Simulation summary

compound & symmetry & system & functional & result \\
\hline
YSc2Zn & P4/mmm & neutral B interstitial, 32-atom cell & DFT-PBEsol & D(E) averaged from about 0.4 eV below to about 0.4 eV above E$_F$ 1.221 states/eV per atom \\
Mg$_4$Zn$_3$ & P6/mmm & neutral Zn vacancy (V$_{\mathrm{Zn}}$), 42-atom supercell & HISS & D(E) averaged from about 0.4 eV below to about 0.4 eV above E$_F$ 0.277 states/eV per atom \\
Zr4GaSb & P4/mcc & neutral H interstitial, 24-atom cell & r²SCAN+SOC & D(E) averaged from about 0.4 eV below to about 0.4 eV above E$_F$ 0.568 states/eV per atom \\
CrMnRh$_4$Al$_2$ & P4/mmm & Ni-on-Cr substitution (Ni$_{\mathrm{Cr}}$), 1 of 4 replaced & N12 & D(E) averaged from about 0.4 eV below to about 0.4 eV above E$_F$ 0.674 states/eV per atom; electron spin polarization in an energy window around E$_F$ 55.37 %; total spin moment m$_s$ of the cell 26.37 μB; largest atomic spin magnetic moment 3.492 μB \\